Computed values

## hydroxylated (101) face of α-cristobalite SiO₂ with 4.9 OH nm⁻² present as single silanols, band of the bend of OH bonded to Al (mixed with the motion of the slab's own bonds; the lower in wavenumber of 2 such; one mode per cell) at the reacting site before the step Al-O-H* + HfCl4 → Al-O-HfCl3* + HCl (earlier: AlMe3 monomer binds at O-H and loses Me as CH4, then H2O replaces the grafted group's Me with OH, releasing CH4 (twice)), lateral cell size 1.6 nm²
r2SCAN+rVV10 results
remark: less sure, as it couples to atoms that were held
share of the named motion in the band: 51 %